DFT results

Rh2As2SeS (Pm) by GGA-PBEsol => maximum zone-centre phonon frequency ω_max of the modelled cell 354.1 cm^-1, formation energy referenced to the Pmn21 phases of RhAsS and RhAsSe 11.36 meV/atom